First-principles data

Task: estimate the r2SCAN result for triclinic Ag₂CuZnCl₆ (P1, No. 1).
Answer: Cu–Cl nearest-neighbor distance 2.21 Å, Zn–Cl nearest-neighbor distance 2.24 Å and Ag–Cl nearest-neighbor distance 2.57 Å

Q: What does r2SCAN give for hexagonal NbCr₂ (P6₃/mmc, No. 194)?
A: The net magnetization is 0.00 μ_B/atom.

Q: What does r2SCAN+rVV10 give for monoclinic BaLa₄S₅ (C2/m, No. 12)?
A: The elastic modulus c44 is 35.1 GPa, the elastic modulus c55 is 50.2 GPa, the elastic modulus c66 is 72.0 GPa, the elastic modulus c15 is -11.0 GPa, the elastic modulus c25 is -22.6 GPa and the elastic modulus c35 is 31.0 GPa.

Task: estimate the r2SCAN+U+rVV10 result for Tl2CrCl4 (I4/mmm).
Answer: average volume per atom 27.2 Å^3/atom

Task: estimate the r2SCAN result for tetragonal Ti₃Mo₂Pt (P4/mmm, No. 123).
Answer: σ_abs/V for a small spherical nanoparticle in water at λ = 400–700 nm 13 μm²/μm³ and σ_abs/V for a small spherical nanoparticle in water at λ = 700–1350 nm 3.6 μm²/μm³

Q: What does r2SCAN give for orthorhombic BaAu₃In₃ (Pmmn, No. 59)?
A: The In 5p PDOS per atom integrated over occupied states is 2.3 and the EF-referenced center of mass of the occupied In 5p partial DOS is -3.15 eV.

Q: What does r2SCAN give for orthorhombic Ni₂CuIn (Pmmn, No. 59)?
A: The real part of the relative permittivity at 633 nm is -5.7 and the imaginary part of the dielectric function at 633 nm is 17.

Task: estimate the r2SCAN shifted to the HSE06 gap result for monoclinic Ra₂NpCmO₆ (C2/m, No. 12).
Answer: direct absorption onset at α = 1 μm⁻¹ 3.21 eV, calculated energy difference ΔE (absorption onset minus band gap) 0.16 eV, direct absorption onset at α = 10 μm⁻¹ 4.50 eV, direct absorption coefficient at 589 nm 0.00 per μm and theoretical maximum power conversion efficiency of a 0.5 μm thick solar cell from direct absorption 1.8 %

Task: estimate the r2SCAN result for Mg6PdCu (I4/mmm).
Answer: Pd 4d PDOS per atom integrated over occupied states 9.7, EF-referenced center of mass of the occupied Pd 4d partial DOS -3.37 eV, Cu 3d PDOS per atom integrated over occupied states 9.9 and EF-referenced center of mass of the occupied Cu 3d partial DOS -3.16 eV

Q: What does HSE06 give for trigonal BiIrS₂ (P3m1, No. 156)?
A: The calculated Eg^SOC is 0.00 eV.

Task: estimate the r2SCAN+rVV10 shifted to the HSE06 gap result for monoclinic FeNbTe₃ (P2₁/m, No. 11).
Answer: calculated energy difference ΔE (absorption onset minus band gap) 0.14 eV, direct absorption onset at α = 10 μm⁻¹ 0.53 eV, direct absorption coefficient at 589 nm 38 per μm and theoretical maximum power conversion efficiency of a 0.5 μm thick solar cell from direct absorption 6.0 %

Task: estimate the r2SCAN+rVV10 result for C12H22Cl2MgN10O6 (P-1).
Answer: O–H nearest-neighbor distance 0.97 Å, N–H nearest-neighbor distance 1.04 Å, C–H nearest-neighbor distance 1.08 Å, shortest N–N bond length 1.31 Å, C–N nearest-neighbor distance 1.33 Å and shortest C–C bond length 1.38 Å

Task: estimate the r2SCAN+rVV10 result for Ba2AuAs2 (C2/m).
Answer: shortest As–As bond length 2.52 Å, Au–As nearest-neighbor distance 2.58 Å and Ba–As nearest-neighbor distance 3.31 Å

Q: What does r2SCAN+rVV10 give for C12H11ClN4O (P-1)?
A: The average volume per atom is 9.7 Å^3/atom.

Task: estimate the r2SCAN+rVV10 result for the 119Sn nuclear gamma resonance (NGR) spectrum of monoclinic Sr₂CaSnSe₄ (P2/m, No. 10).
Answer: Sn isomer shift δ (vs. CaSnO₃ or SnO₂) 4.02 mm/s, quadrupole splitting (QS) at the Sn site -0.03 mm/s, electric field gradient Vzz at Sn 0.32 ×10²¹ V/m² and asymmetry parameter η of the Sn EFG tensor 0.44

Q: What does r2SCAN give for tetragonal Rh₃Ir₂Pd (P4/mmm, No. 123)?
A: The calculated electronic band gap is 0.00 eV.

Task: estimate the r2SCAN result for tetragonal lutetium orthoaluminate (I4/mcm, No. 140).
Answer: magnitude of the Al quadrupole coupling constant 1.96 MHz and highest pure quadrupole resonance frequency of aluminum 0.588 MHz

Q: What does r2SCAN give for orthorhombic Mg₅Pt₆Ga (Immm, No. 71)?
A: The mean Bader effective charge QB of Mg is 1.62 e, the mean Bader effective charge QB of Pt is -1.47 e and the mean Bader effective charge QB of Ga is 0.73 e.

Q: What does r2SCAN give for cubic HfIr₂Zn (Fm3̄m, No. 225) (remark: metallic, and in good metals electrons carry most of the heat)?
A: The electron thermal conductivity ke at 300 K (WF law) is 85 W/m-K, the K/G is 2.34, the longitudinal sound velocity vL is 4.63 km/s, the S-wave velocity VS is 2.42 km/s, the average sound speed v_avg is 2.70 km/s, the Debye temp. is 324 K and the κL,min is 0.85 W/m-K.

Task: estimate the r2SCAN result for PdPtIn (P21/m).
Answer: density of states at the Fermi level with spin-orbit coupling 0.41 per eV per atom

Q: What does r2SCAN give for Ti2WSi6 (C222)?
A: The density of states at the Fermi level with spin-orbit coupling is 0.25 per eV per atom and the cohesive energy with SOC is 5.43 eV per atom.

Q: What does r2SCAN give for monoclinic Ca₂(BO₃)Cl (P2₁/c, No. 14)?
A: The shear modulus is 33.2 GPa, the Young's modulus (Y) is 85.9 GPa, the negative ratio of transverse to axial strain is 0.29, the theoretical density is 2.78 g/cm³, the bulk modulus is 67.2 GPa and the universal anisotropy index A^U is 0.53.

Q: What does r2SCAN+rVV10 give for triclinic C₁₀H₁₀N₄S (P1̄, No. 2)?
A: The formation enthalpy is 0.04 eV per atom.

Task: estimate the r2SCAN shifted to the HSE06 gap result for orthorhombic AgScSnS₃ (Cmcm, No. 63).
Answer: index of refraction for a-polarized light (589 nm) 4.20, nb(589 nm) 4.49 and refractive index n in the crystallographic c direction at λ = 589 nm 3.54